Simulation summary

When a Zr atom (bonded to 7 O at 2.00 to 2.53 Å and 1 N at 2.39 Å; bonded to the added N; 2.8 Å into the orthorhombic Hf0.5Zr0.5O2 from the electrode's outer plane that the polarization points away from) at interstitial N (1.4 Å outside the electrode's outer plane that the polarization points away from) in a stack of o-Hf$_{0.5}$Zr$_{0.5}$O$_2$ layer with TiN(111) contacts on both sides and a surplus of 5.6 O atoms per nm² is calculated with PBEsol ΔSCF on r²SCAN geometries (remark: atoms' shifts narrowly missed their lab check; one small model of the interface; the oxide has a head-to-head domain wall; includes a wider rearrangement of the stack; atoms move off their sites; a final state screened by an electron from the metal, up to 1 eV under the poorly screened one; the oxide's binding energies are probably too high), the ΔBE (Zr 3d, Fermi-referenced solid minus vacuum-referenced ZrF$_4$ gas) is -9.22 eV.